DFT results

At the r2SCAN+D4 level, a neutral Cd interstitial in Cd2OS (Pnma) (32-atom cell) shows a total spin moment per cell of 0.000 μ_B and a maximum local spin moment of 0.000 μ_B.
At the optB88-vdW level, Sn substituting for Sb (site 6 of 7) in In2Al6AsSb7 (P3m1) (1 in 28) (remark: doubtful: the moment doesn't fit the electron count, so bands are partly filled on this k-mesh) shows a total spin moment per cell of 0.548 μ_B and a maximum local spin moment of 0.088 μ_B.
According to r2SCAN+rVV10, Cu substituting for Si in orthorhombic BeSiN2 (Pna21) (1 in 8) has a total spin moment per cell of 3 μ_B and a maximum local spin moment of 0.854 μ_B.
According to vdW-DF2, substitutional Cu on the Ca site in fluorite CaF₂ (1 in 16) has a total spin moment per cell of 0.999 μ_B and a maximum local spin moment of 0.732 μ_B.
At the GGA-PBEsol level, Se substituting for Cl in YH2Cl (P6/mmm) (25% Se) (remark: doubtful) shows a total spin moment per cell of 0.440 μ_B and a maximum local spin moment of 0.214 μ_B.
According to GGA-PBEsol, substitutional Sc on the Ni site in gamma-Ni₂SiO₄ (1 in 16) has a total spin moment per cell of 29 μ_B and a maximum local spin moment of 1.567 μ_B.
At the GGA-PBEsol level, a neutral missing Sr atom (site 1 of 2) in tetragonal AuSr₈P₅ (I4̄, #82) (28-atom cell) (remark: doubtful: the moment doesn't fit the electron count, so bands are partly filled on this k-mesh) shows a total spin moment per cell of 1.196 μ_B and a maximum local spin moment of 0.197 μ_B.
At the mBJ level, substitutional Pb on the Mn site in cubic Al₄Mn₃YO₁₂ (Im3̄, #204) (1 in 6) (remark: not the ground state; doubtful: the moment doesn't fit the electron count, so bands are partly filled on this k-mesh) shows a total spin moment per cell of 20.02 μ_B and a maximum local spin moment of 3.640 μ_B.
According to DFT-LDA, a neutral N antisite on the S site in monoclinic NiC₂N₂S₂ (C2/m, #12) (42-atom cell) (remark: doubtful: the moment doesn't fit the electron count, so bands are partly filled on this k-mesh) has a total spin moment per cell of 10.55 μ_B and a maximum local spin moment of 1.239 μ_B.
According to r2SCAN+D3(BJ), S substituting for F in K2TlGaF6 (R-3) (1 in 18) has a total spin moment per cell of 1 μ_B and a maximum local spin moment of 0.525 μ_B.
At the GGA-PBEsol level, a neutral Na antisite on the Cd site in orthorhombic CdNa₂Br₄ (Cmmm, #65) (28-atom cell) shows a total spin moment per cell of 1 μ_B and a maximum local spin moment of 0.089 μ_B.
At the r²SCAN level, Bi substituting for Ti in ilmenite NiTiO3 (R-3) (12.5% Bi) (remark: not the ground state) shows a total spin moment per cell of 15 μ_B and a maximum local spin moment of 1.623 μ_B.
According to r2SCAN+rVV10, substitutional Pb on the Bi site in tetragonal BiLaO₂Te (I4mm, #107) (1 in 5) (remark: doubtful: the moment doesn't fit the electron count, so bands are partly filled on this k-mesh) has a total spin moment per cell of 0.750 μ_B and a maximum local spin moment of 0.132 μ_B.
At the GGA-PBEsol level, a neutral missing Ba atom in monoclinic MoCaBa₂O₆ (C2/m, #12) (30-atom cell) shows a total spin moment per cell of 2 μ_B and a maximum local spin moment of 0.462 μ_B.
According to r²SCAN, a neutral O vacancy (site 3 of 4) in NaNpCO5 (Pmn21) (32-atom cell) has a total spin moment per cell of 10 μ_B and a maximum local spin moment of 3.625 μ_B.
At the HSE12s level, a neutral Cr antisite on the Zr site (site 3 of 3) in rhombohedral CrZr₆N₇ (R3̄m, #166) (42-atom cell) (remark: doubtful) shows a total spin moment per cell of 10.26 μ_B.